Q: What does DFT-r2SCAN give for SrCd$_2$As$_2$ (#164)?
A: The K$_0$ is 53 GPa.